First-principles data

DFT (r2SCAN) gives Ca2TbMgMn3As3O3 in P4/nmm a mass per unit volume of 5.32 g/cc and an E_compound − E_competing phases of 98 meV/atom.
DFT (r2SCAN) gives LiBaN in P6_3/mmc, no. 194 a mass per unit volume of 5.14 g/cc, an E_compound − E_competing phases of 194 meV/atom and an E_coh of 3.16 eV/atom.
As measured, HgO (Pnma) has a cohesive energy of 400 kJ/mol, or 2.07 eV per atom (heats of formation). As measured, HgO (red, orthorhombic, Pnma) has a density of 11.1 g/cm³ (298 K). r2SCAN+rVV10 predicts that rock-salt HgO has a mass per unit volume of 12.74 g/cc, an E_compound − E_competing phases of 134 meV/atom, an E_coh of 2.11 eV/atom and a D(EF) of 0.30 per eV per atom.
DFT (r2SCAN) predicts that Sr2SiB2O7 in P-421m has a mass per unit volume of 4.19 g/cc, an E_compound − E_competing phases of 55 meV/atom and an E_coh of 6.39 eV/atom.